1. orthorhombic La2TiN3 (Immm), (013) slab: r²SCAN surface formation energy 0.57 J m⁻²
2. tetragonal KInTe2 (I4/mcm), (301) slab: r2SCAN+rVV10 surface formation energy 0.38 J m⁻²
3. monoclinic Li7Ag5Sc4Sn4O20 (C2/m), (010) slab: r2SCAN+rVV10 surface formation energy 1.40 J m⁻²
4. low-temperature tetragonal La2NiO4, (113) slab: r²SCAN surface formation energy 1.08 J m⁻²